{"compound": "BiSbSe3", "system": "2D sheet", "method": "GGA-PBEsol", "electron affinity [eV]": 5.16}
{"compound": "GaAlTe2", "system": "sheet", "method": "PBEsol+SOC", "remark": "doubtful", "electron affinity [eV]": 3.73}
{"compound": "Sb2Se3", "system": "sheet", "method": "HSE06@PBE", "electron affinity [eV]": 4.79}
{"compound": "Hg6Si2O7", "system": "sheet, +2.4% uniaxial strain along a shortest lattice vector", "method": "DFT-LDA", "electron affinity [eV]": 2.93}